Computed values

wurtzite GaN, N self-interstitial adjacent to Ga-site Sc, charge +1, Cs symmetry, local vibrational mode: the 2nd highest of 2, in a phonon gap; DFT (r2SCAN) (remark: its lab check passed, but had no case like this); isotopic shift in harmonic frequency on replacing the defect's ¹⁴N with ¹⁵N -4.5 cm-1; Δω_harm (¹⁴N → ¹⁵N, one N at 1.26 Å from the defect N) -4.5 cm-1